Calculated properties

[PBEsol] lead tin titanium oxide Pb2SnTiO6 (space group R3m): mass density = 8.676 g/cm3, average nearest-neighbor distance = 2.070 Å, a-axis lattice constant = 5.666 Å, cell length c = 13.98 Å, shortest interatomic distance involving Pb = 2.464 Å
[PBE] lithium silver gallium silicide LiAgGa2Si2 (space group P-3m1), at a pressure of 1.5 GPa: mass density = 4.969 g/cm3, maximum distance from Ga to its first-shell neighbors = 2.745 Å, volumetric change = -3.304 %
[PBE] B1 ErS, uniaxially strained by +1.2% along [001] (remark: not the ground state): mass density = 7.581 g/cm3, average nearest-neighbor distance = 2.783 Å, minimum first-shell distance around S = 2.783 Å, maximum distance from S to its first-shell neighbors = 2.818 Å, avg. transverse strain εT = -0.069 % [experimental value: unstrained ErS (Fm-3m): density 8.38 g/cm³]
[PBE] lead aluminum zirconium oxide PbAl2ZrO6 (space group Imm2): mass density = 6.857 g/cm3, average nearest-neighbor distance = 1.985 Å, a-axis lattice constant = 5.434 Å, b lattice parameter = 7.534 Å, cell length c = 5.305 Å, ⟨dNN⟩ (Zr site, 5-fold coordination) = 2.139 Å
[PBEsol] layered perovskite Rb2MnF4: mass density = 4.114 g/cm3, average nearest-neighbor distance = 2.290 Å, a-axis lattice constant = 4.213 Å, cell length c = 13.73 Å, ⟨dNN⟩ (Rb site, 9-fold coordination) = 2.924 Å [experimental value: density 3.95 g/cm³ (K2NiF4 type, 293 K, pycnometry), a = 4.229 Å (K2NiF4 type, single crystal, 300 K, X-ray diffraction)]
[PBE] tungsten tin carbide WSnC2 (space group P3m1): mass density = 9.136 g/cm3, average nearest-neighbor distance = 2.062 Å, a-axis lattice constant = 3.372 Å, cell length c = 6.029 Å, ⟨dNN⟩ (Sn site, 4-fold coordination) = 2.213 Å
[PBE] MoCoNi intermetallic (space group I4mm): mass density = 9.538 g/cm3, average nearest-neighbor distance = 2.531 Å, a-axis lattice constant = 2.627 Å, cell length c = 10.77 Å, ⟨dNN⟩ (Mo site, 12-fold coordination) = 2.629 Å
[PBE] AuBi2 intermetallic (space group P6/mmm): mass density = 12.21 g/cm3, average nearest-neighbor distance = 3.160 Å, a-axis lattice constant = 5.528 Å, cell length c = 3.160 Å, ⟨dNN⟩ (Au site, 14-fold coordination) = 3.504 Å
[PBE] cesium strontium iodide CsSrI3 (space group Pm-3m): mass density = 3.673 g/cm3, average nearest-neighbor distance = 3.507 Å, a-axis lattice constant = 6.478 Å, ⟨dNN⟩ (Sr site, 6-fold coordination) = 3.239 Å [experimental value: CsSrI3 (Cmcm): density 4.25 g/cm³ (single crystal, Eu-doped)]
[PBEsol] ZrTaCN (space group P4/mmm): mass density = 10.81 g/cm3, average nearest-neighbor distance = 2.235 Å, a-axis lattice constant = 3.201 Å, cell length c = 4.470 Å, ⟨dNN⟩ (Ta site, 6-fold coordination) = 2.254 Å
[PBE+D3(BJ)] Al4TeSeS2 (space group P3m1): mass density = 3.240 g/cm3, average nearest-neighbor distance = 2.440 Å, a-axis lattice constant = 3.726 Å, cell length c = 32.27 Å, ⟨dNN⟩ (Al site, 4-fold coordination) = 2.474 Å
[PBE] yttrium gallium aluminum nitride YGaAlN3 (space group Imm2): mass density = 5.630 g/cm3, average nearest-neighbor distance = 2.101 Å, a-axis lattice constant = 3.104 Å, b lattice parameter = 4.635 Å, cell length c = 9.336 Å, ⟨dNN⟩ (Y site, 6-fold coordination) = 2.334 Å